Simulation summary

When ZrTaAlC in P-3m1, No. 164 is calculated with r²SCAN, the volume is 16 Å^3/atom.